DFT results

At the r2SCAN+U level, Ba8ScCr7F40 (space group P1) shows a D_calc of 4.77 g/cm3 and a ΔE vs. competing phases of 5 meV/atom.

According to r2SCAN+rVV10, HfNbC2 (space group R-3m) has a D_calc of 10.44 g/cm3, a ΔE vs. competing phases of -7 meV/atom, an E_coh of 8.13 eV per atom and a DOS at EF of 0.31 per eV per atom.

According to r2SCAN+rVV10, Cd5TeSe4 (space group P3m1) has a D_calc of 5.64 g/cm3, a ΔE vs. competing phases of 12 meV/atom and an E_coh of 2.66 eV per atom.

According to DFT (r2SCAN), Cu2ZnSiSe2S2 (space group C2) has a D_calc of 4.73 g/cm3, a ΔE vs. competing phases of 10 meV/atom and an E_coh of 3.68 eV per atom.

At the DFT (r2SCAN) level, Hf4ZrN4 (space group C2/m) shows a D_calc of 12.26 g/cm3, a ΔE vs. competing phases of 66 meV/atom, an E_coh of 7.29 eV per atom and a DOS at EF of 0.42 per eV per atom.

At the DFT (r2SCAN) level, HoTi53C27N27 (space group P1) shows a D_calc of 5.30 g/cm3, a ΔE vs. competing phases of 26 meV/atom and a DOS at EF of 0.32 per eV per atom.

According to r2SCAN+rVV10, AgAl2AsSe2 (space group I-4m2) has a D_calc of 4.59 g/cm3, a ΔE vs. competing phases of 36 meV/atom and an E_coh of 3.84 eV per atom.

At the DFT (r2SCAN) level, HfTi3N4 (space group Pm-3m) shows a D_calc of 7.76 g/cm3, a ΔE vs. competing phases of 39 meV/atom, an E_coh of 6.86 eV per atom and a DOS at EF of 0.42 per eV per atom.

According to r2SCAN+rVV10, CaLa2SnN (space group P4/mmm) has a D_calc of 5.90 g/cm3, a ΔE vs. competing phases of 11 meV/atom, an E_coh of 4.97 eV per atom and a DOS at EF of 0.44 per eV per atom.

At the DFT (r2SCAN) level, Heusler MgNi2Sb shows a D_calc of 7.67 g/cm3, a ΔE vs. competing phases of 127 meV/atom, an E_coh of 3.59 eV per atom and a DOS at EF of 0.39 per eV per atom.

At the hybrid DFT (HSE06) level, Ca7AgV8O16 (space group C2) shows a D_calc of 4.74 g/cm3 and a ΔE vs. competing phases of 100 meV/atom.

According to DFT-PBEsol, rock-salt ZrN (space group Fm-3m) has a D_calc of 7.41 g/cm3 and a DOS at EF of 0.33 per eV per atom. As measured, it has a density of 7.09 g/cm³ (cubic, 298 K).

At the r2SCAN+rVV10 level, Sb2Se2S (space group Pnma) shows a D_calc of 5.47 g/cm3, a ΔE vs. competing phases of 5 meV/atom and an E_coh of 3.11 eV per atom.

At the DFT (r2SCAN) level, Co3Al3Si4 (space group Im-3m) shows a D_calc of 4.75 g/cm3, a ΔE vs. competing phases of 41 meV/atom, an E_coh of 4.71 eV per atom and a DOS at EF of 0.27 per eV per atom.

According to r2SCAN+rVV10, AgZnInTe3 (space group C2221) (without spin polarization) has a D_calc of 5.88 g/cm3 and an E_coh of 2.89 eV per atom.

At the r2SCAN+U+rVV10 level, CoPt3O6 (space group Cmmm) shows a D_calc of 11.10 g/cm3 and a ΔE vs. competing phases of -25 meV/atom.